DFT results

We ran r²SCAN+rVV10 on a shorted capacitor of tetragonal (P4mm) BaTiO3 (001) between RuO2-ended SrRuO3(001) electrodes (17 cation planes thick, ending in BaO, cubic perovskite SrRuO3 strained to fit the film, abrupt single-domain model, with Sr in place of all the outermost cations at its top interface, polarized toward the top interface, at the interface that the polarization points toward) (remark: not checked against measurements) and found that its interfacial Sr–Ru contact density (Sr in the film, Ru in the electrode) is 25.4 per nm², its closest Sr(film)···Ru(electrode) contact is 3.40 Å, its average Sr(film)–Ru(electrode) contact distance is 3.40 Å, its areal density of Sr(film)–Sr(electrode) contacts is 6.4 per nm², its minimum Sr–Sr contact distance across the film/electrode interface is 3.88 Å and its average Sr(film)–Sr(electrode) contact distance is 3.88 Å.